Computed values

Crystal & Symmetry & Method & Result \\
\hline
BaCa$_{2}$Ag$_{2}$ & Cmc2$_{1}$ & r2SCAN meta-GGA & elastic constant (C44) 10.8 GPa; elastic constant (C55) 12.5 GPa; elastic constant (C66) 11.2 GPa \\
InV$_{3}$O$_{9}$ & C2/c & r2SCAN meta-GGA & elastic constant (C44) 13.2 GPa; elastic constant (C55) 30.3 GPa; elastic constant (C66) 29.6 GPa; elastic constant (C15) -3.6 GPa; elastic constant (C25) 7.8 GPa; elastic constant (C35) 6.9 GPa \\
MoRu & Cmmm & r2SCAN meta-GGA & elastic constant (C44) 171 GPa; elastic constant (C55) 94.6 GPa; elastic constant (C66) 113 GPa \\
NbVNiRh & Pmmm & r2SCAN meta-GGA & volume 14 Å³/atom \\
YZr6Sn4 & R-3m & r2SCAN meta-GGA & volume 24 Å³/atom \\
RbK2NaI4 & P2/m & r²SCAN+rVV10 shifted to the HSE06 gap & onset of direct absorption at 1 per μm 4.78 eV; calculated onset above band gap 0.02 eV; onset of direct absorption at 10 per μm 5.64 eV; direct absorption at 589 nm 0.00 per μm; efficiency of an ideal solar cell 0.5 μm thick by direct absorption 0.0 % \\
Y$_{3}$Ir$_{2}$Ag & P4/mmm & r2SCAN meta-GGA & sizes of spin moments (with spin-orbit coupling, Ir) 0.25 μB \\
MnFe$_{2}$GaN & C2/m & r2SCAN meta-GGA & electrons per atom (filled shells, Ga 4p) 2.7; band centre from the Fermi level (filled shells, Ga 4p) -3.69 eV; electrons per atom (filled shells, N 2p) 4.3; band centre from the Fermi level (filled shells, N 2p) -6.98 eV \\
CaNi2TeO6 & R3 & r²SCAN+U & mean Bader charge (Ca) 1.61 e; mean Bader charge (Ni) 1.32 e; mean Bader charge (Te) 3.38 e; mean Bader charge (O) -1.27 e \\
NiMnIO6 & C2/c & HSE06 hybrid DFT & sizes of the largest moments within atomic spheres (Mn) 3.56 μB; sizes of the largest moments within atomic spheres (Ni) 1.67 μB \\
CaPdIn$_{4}$ & Pmma & r2SCAN meta-GGA & energy of formation -0.5 eV/atom \\
TlScSnCl$_{6}$ & P312 & r²SCAN+rVV10 & nearest neighbours (Sc–Cl) 2.50 Å; nearest neighbours (Sn–Cl) 2.82 Å; nearest neighbours (Tl–Cl) 3.15 Å \\
Rb$_{2}$UO$_{2}$S$_{2}$ & C2/m & r²SCAN+rVV10 & mean Bader charge (Rb) 0.84 e; mean Bader charge (U) 2.66 e; mean Bader charge (O) -1.03 e; mean Bader charge (S) -1.15 e \\
LiBaCuF$_{6}$ & P312 & r2SCAN meta-GGA & energy of formation -2.9 eV/atom \\
Nb4InC2Bi & P-6m2 & r2SCAN meta-GGA & field gradient Vzz (In) -23.5 ×10²¹ V/m²; field gradient's asymmetry (In) 0.00; quadrupole coupling size (In) 438 MHz; highest NQR line (In) 73.0 MHz; field gradient Vzz (C) 0.14 ×10²¹ V/m²; field gradient's asymmetry (C) 0.00 \\
Ti$_{2}$PbC MAX phase & - & r2SCAN meta-GGA & elastic constant (C11) 257 GPa; elastic constant (C12) 96.9 GPa; elastic constant (C13) 55.4 GPa; elastic constant (C33) 236 GPa; elastic constant (C44) 72.9 GPa \\